{"compound": "CaCu2Se4Si", "space_group": "I-42m, #121", "method": "r²SCAN", "volume per atom [Å³ per atom]": 23.1}